DFT results

Task: estimate the r2SCAN+rVV10 result for tetragonal CuInI4 (space group I-4).
Answer: Bader volume averaged over Cu sites 16.6 Å³, Bader volume averaged over In sites 22.0 Å³ and Bader volume averaged over I sites 46.3 Å³

Task: estimate the r²SCAN result for hexagonal La3NiAlS7 (space group P6_3).
Answer: Bader volume averaged over La sites 20.8 Å³, Bader volume averaged over Ni sites 10.7 Å³, Bader volume averaged over Al sites 4.9 Å³ and Bader volume averaged over S sites 27.8 Å³

Task: estimate the r²SCAN result for monoclinic MnAu8In2 (space group C2/m).
Answer: Bader volume averaged over Mn sites 11.3 Å³, Bader volume averaged over Au sites 19.6 Å³ and Bader volume averaged over In sites 15.5 Å³

Task: estimate the r²SCAN result for LaGdCu2O2Se2 (space group P4mm).
Answer: Bader volume averaged over La sites 19.0 Å³, Bader volume averaged over Gd sites 15.8 Å³, Bader volume averaged over Cu sites 13.5 Å³, Bader volume averaged over O sites 12.7 Å³ and Bader volume averaged over Se sites 26.0 Å³